Q: What does HSE give for FeCoPd4Ni5 (Cm, no. 8)?
A: The maximum local spin moment is 3.598 μ_B.

Q: What does HSE give for Cu substituting for Mo in Mo3Al2C (P4132) (1 in 12)?
A: The density of states N(E) averaged over approximately EF ± 0.4 eV is 0.378 states/eV per atom.

Task: estimate the GGA-PBEsol result for MgY8S4 (I4/m).
Answer: calculated bandgap 0.00 eV

Q: What does HSE give for the V_Pt (q = 0) defect (site 2 of 4) in Ti2PtNiGe2 (Pm, no. 6) (48-site supercell, all Δμ = 0 relative to the elemental phases) (remark: doubtful: it includes the strain energy of another functional's geometry)?
A: The ΔEf is 3.44 eV.

Task: estimate the GGA-PBEsol result for Ba3TcO6 (C2/m).
Answer: cell volume per atom 16.2 Å3/atom

Q: What does GGA-PBEsol give for the Sn4Bi2P(10-11) surface (R-3m, no. 166) (film thickness 7.4 Å)?
A: The surface energy is 0.39 J/m2.

Q: What does r²SCAN+rVV10 give for a neutral O vacancy (next to 1 Mn and 2 Ti) in TiMnO4 (P21/c) (36-atom cell, from the pure elements) (remark: doubtful: it includes the strain energy of another functional's geometry)?
A: The ΔEf is 3.88 eV.

Q: What does r²SCAN give for the Zr_La defect in LaNi2O4 (C2/c, no. 15) (1-in-4 replacement)?
A: The total spin moment ms of the cell is 3 μ_B and the maximum local spin moment is 0.418 μ_B.

Q: What does HISS+SOC give for a (100) film of LaIrAl3 (about 9 Å thick) (remark: doubtful)?
A: The density of states N(E) averaged over approximately EF ± 0.2 eV is 0.479 states/eV per atom.

Q: What does HSE give for Cd substituting for Zn in Mg3Zn2 (C2/m) (1 in 12)?
A: The substitution energy is 0.05 eV.

Task: estimate the GGA-PBEsol result for the CuSnSbSe3(010) surface (P21/m, no. 11) (film thickness 8.0 Å).
Answer: avg. NN distance rNN 2.522 angstrom, separation of the film's two opposite outermost atomic planes 6.301 angstrom and minimum distance between any two atoms 2.341 angstrom

Task: estimate the DFT-LDA result for the ScPtCu(100) surface (I4mm, no. 107) (film thickness 8.4 Å).
Answer: calculated bandgap 0.00 eV

Task: estimate the rev-vdW-DF2 result for YScPt (P-62m, no. 189) (remark: doubtful: it includes the strain energy of another functional's geometry).
Answer: ΔHf -1.00 eV/atom

Task: estimate the GGA-PBEsol result for Cu2C2N2SeS (Pm, no. 6) (remark: doubtful).
Answer: CBM effective mass 1.71 mₑ

Task: estimate the HSE result for a film with its surfaces parallel to the (0001) planes of trimagnesium dibismuthide (approximately 14 Å thick, with As on the outermost Bi sites).
Answer: calculated bandgap 0.75 eV

Q: What does DFT-LDA give for the Ni_Pt defect in Ca2Pt2In (C2/c, no. 15) (x_Ni = 25%)?
A: The density of states N(E) averaged over approximately EF ± 0.4 eV is 0.441 states/eV per atom.